{"formula": "ordered Hf0.5Zr0.5O2", "sg": "Pc", "case": "hydrogen interstitial paired with scandium on the hafnium site, polar orthorhombic phase, Hf and Zr in alternate (001) planes, charge -1, spin 1/2, about C1 symmetry, nucleus: Zr with 7 O at 2.05 to 2.25 Å, 3.54 Å from the atom with the most spin", "xc": "HSE06 hybrid DFT", "remark": "not checked against measurements; this charge is never the stable one", "CQ(⁹¹Zr) [MHz]": -21.0, "electric field gradient asymmetry parameter": 0.50}
{"formula": "monoclinic zirconia", "case": "nitrogen on the oxygen site paired with nitrogen on the oxygen site, charge -1, spin 1/2, on the O site with 4 Zr at a mean 2.21 Å and the O site with 4 Zr at a mean 2.21 Å, about Ci symmetry, nucleus: Zr with 5 O at 2.07 to 2.30 Å and 2 N at 2.12 to 2.26 Å, 2.12 Å from the atom with the most spin, mean of 2 alike", "xc": "PBEsol on HSE06 geometries", "remark": "this charge is never the stable one; the sign means little, as η is near 1", "CQ(⁹¹Zr) [MHz]": 30.5}